Simulation summary

Crystal; Symmetry; Method; Remark; Result
Ca2NbWN5; Cmc21; r2SCAN; -; "minimum W–N interatomic distance 1.80 angstrom; minimum Nb–N interatomic distance 1.85 angstrom; minimum Ca–N interatomic distance 2.41 angstrom"
tetragonal Ca2MgAuN; P4/mmm; r2SCAN; -; (ρλ)_max (worst transport axis) 23.4 ×10⁻¹⁶ Ω m²
La5Rh2; C2/c; r2SCAN; -; minimum La–Rh interatomic distance 2.76 angstrom
orthorhombic W2RhB2; Immm; r2SCAN; metallic, and in good metals electrons carry most of the heat; "K/μ 1.86; speed of sound (longitudinal) 6.29 km/s; shear wave velocity 3.52 km/s; average sound velocity 3.92 km/s; ΘD 523 K; minimum lattice contribution to the thermal conductivity 1.5 W/m·K"